{"compound": "CuAlSeS", "space_group": "I2_12_12_1", "method": "DD-r2SCANH with spin-orbit coupling", "difference between the lowest direct and fundamental band gaps (E_dir − Eg) in DD-r2SCANH [eV]": 0.00}
{"compound": "Cs2SnO12H6", "space_group": "P-3", "method": "DD-r2SCANH with spin-orbit coupling", "difference between the lowest direct and fundamental band gaps (E_dir − Eg) in DD-r2SCANH [eV]": 0.02}
{"compound": "TiSnO4", "space_group": "P-42_1m", "method": "DD-r2SCANH with spin-orbit coupling", "difference between the lowest direct and fundamental band gaps (E_dir − Eg) in DD-r2SCANH [eV]": 0.00}
{"compound": "kyawthuite (BiSbO4)", "method": "DD-r2SCANH with spin-orbit coupling", "difference between the lowest direct and fundamental band gaps (E_dir − Eg) in DD-r2SCANH [eV]": 0.09}
{"compound": "Li2SrGeS4", "space_group": "I-42m", "method": "DD-r2SCANH with spin-orbit coupling", "difference between the lowest direct and fundamental band gaps (E_dir − Eg) in DD-r2SCANH [eV]": 0.00}
{"compound": "Ba4Au7SbF32", "space_group": "P1", "method": "DD-r2SCANH with spin-orbit coupling", "difference between the lowest direct and fundamental band gaps (E_dir − Eg) in DD-r2SCANH [eV]": 0.01}
{"compound": "Sb(BF4)F4", "space_group": "P2_1/c", "method": "DD-r2SCANH with spin-orbit coupling", "difference between the lowest direct and fundamental band gaps (E_dir − Eg) in DD-r2SCANH [eV]": 0.00}
{"compound": "Pb2WO5", "space_group": "C2/m", "method": "DD-r2SCANH with spin-orbit coupling", "difference between the lowest direct and fundamental band gaps (E_dir − Eg) in DD-r2SCANH [eV]": 0.41}
{"compound": "cuspidine-type La4Ga2O9", "method": "DD-r2SCANH with spin-orbit coupling", "difference between the lowest direct and fundamental band gaps (E_dir − Eg) in DD-r2SCANH [eV]": 0.00}
{"compound": "AgHg2AlS4", "space_group": "I-42m", "method": "DD-r2SCANH with spin-orbit coupling", "difference between the lowest direct and fundamental band gaps (E_dir − Eg) in DD-r2SCANH [eV]": 0.03}
{"compound": "CaAl2As2O7", "space_group": "R32", "method": "DD-r2SCANH with spin-orbit coupling", "difference between the lowest direct and fundamental band gaps (E_dir − Eg) in DD-r2SCANH [eV]": 0.16}
{"compound": "Cd3ZnO4", "space_group": "Pmn2_1", "method": "DD-r2SCANH with spin-orbit coupling", "difference between the lowest direct and fundamental band gaps (E_dir − Eg) in DD-r2SCANH [eV]": 0.00}